{"compound": "Cs2NO11Os4", "space_group": "P1", "system": "dopants on nearby sites", "method": "DFT (r2SCAN)", "shortest distance between the two N atoms [Å]": 2.434}